First-principles data

Calculations on Zr5Hg4 [P6_3/mcm] with r2SCAN meta-GGA yield a magnetization M of 0.00 μB/atom. With r2SCAN meta-GGA, we obtain for ZnGa2GeN4 [I-42m] a ΔH_f of -0.49 eV/atom.